r²SCAN gives O at the metal/ceramic-type coincidence boundary joining Rh(111) to the Si-terminated (111) face of 3C-SiC (areal solute density 1/0.75 nm⁻², commensurate 4:3 surface cells, θ = 30°, ε(SiC) = 0.7%, 0.7%) (remark: this method missed its lab check; an idealized interface, with no sites tried inside the SiC; the conductor would break within itself first) an effect of solute on work of separation, per solute atom, Rice-Wang (positive = cohesion-enhancing, negative = embrittling), Rh-side fracture surface carrying the solute of -1.30 eV and a ΔW_sep (solute on the Rh fracture surface) of -0.28 J/m².

r²SCAN predicts that N segregant at the coincidence interface between Cu(111) and β-Si3N4(0001) (areal solute density 1/0.50 nm⁻², commensurate 9:1 surface cells, θ = 0°, ε(Si3N4) = -0.3%, -0.3%) (remark: this method missed its lab check; an idealized interface, with no sites tried inside the Si3N4; may not be fully relaxed; the conductor would break within itself first; the fracture surfaces are metastable; includes a transfer of charge that parted faces wouldn't have) has a change in ideal work of separation per segregant atom, Rice-Wang thermodynamic model, segregant on the Si3N4 fracture surface (negative if embrittling) of 0.76 eV and a ΔW_sep (solute on the Si3N4 fracture surface) of 0.24 J/m².

GGA-PBEsol gives S substituting for Co at the Σ9 (221)[1-10] symmetric tilt grain boundary in fluorite CoSi2 (one segregated atom for every 1.27 nm² of boundary) (remark: not checked against measurements) a Rice-Wang change in work of separation per solute atom, solute left in its as-cleaved position (negative if embrittling) of -2.20 eV.

GGA-PBEsol predicts that Mn at the Σ19 (116)[1-10] STGB in bcc Mo (one segregated atom for every 0.61 nm² of boundary) (remark: only its sign in r2SCAN was checked against measurements) has a Rice-Wang change in work of separation per solute atom, solute left in its as-cleaved position (negative if embrittling) of 0.67 eV.

RPBE gives fluorine interstitial impurity at the (110) twin interface in MnP-type NiSi (one segregated atom for every 0.68 nm² of boundary) (remark: not checked against measurements; the fracture surfaces are metastable) a Rice-Wang change in work of separation per solute atom, solute left in its as-cleaved position (negative if embrittling) of -3.50 eV.

r²SCAN predicts that interstitial N at the Σ5 (310)[001] symmetric tilt grain boundary in CsCl-type RuAl (one solute atom per 0.84 nm²) (remark: not checked against measurements) has a Rice-Wang strengthening energy per solute atom (positive = strengthening, negative = embrittling), solute in its most stable site on either fracture surface of -1.05 eV, a change in work of separation per unit area (solute at its most stable site on either fracture surface) of -0.20 J/m² and an E(solute at its most stable site on either fracture surface) − E(solute on an interstitial site in bulk RuAl) of -1.71 eV.

r²SCAN predicts that Zr at the coincidence interface of Cu(111) with Ta-terminated trigonal Ta2N(0001) (one solute atom per 0.72 nm², matched at 13:9 surface cells, rotated by 13.9°, Ta2N strained by -1.2% and -1.2%) (remark: this method missed its lab check; an idealized interface, with no sites tried inside the Ta2N; the conductor would break within itself first) has a change in ideal work of separation per segregant atom, Rice-Wang thermodynamic model, segregant on the Ta2N fracture surface (negative if embrittling) of -0.19 eV and a ΔW_sep (solute on the Ta2N fracture surface) of -0.04 J/m².

RPBE gives substitution of Si by S at the coherent interface formed by C54 TiSi2(001) and the O-terminated (0001) surface of α-quartz SiO2 (solute coverage of one atom per 0.59 nm², surface unit cells matched 1:1, relative rotation 0.1°, -2.9% and -3.4% strain on SiO2, a < b < c setting) (remark: the same calculation in r2SCAN missed its lab check; an idealized interface, with no sites tried inside the SiO2; the conductor would break within itself first; the fracture surfaces are metastable; the bare oxygen-rich face may have a lower form) a change in ideal work of separation per segregant atom, Rice-Wang thermodynamic model, segregant on the TiSi2 fracture surface (negative if embrittling) of -1.62 eV.